At the r2SCAN level, the recoil ejection of GaCl from the surface of rearranged form of bare β-Ga2O3(010), then modified (O replaced by 2 Cl: 0.7 per nm²) (whole-group outward normal kick of GaCl (shared ligands counted), surface bonds 3 Ga-O + 1 Cl-Ga, Ga depth 0.93 Å below the highest atom, 1.37 nm² cell at 0 K) (remark: on a coarse k-mesh that may miss the band edges) shows a calculated slab band gap before the recoil of 2.01 eV.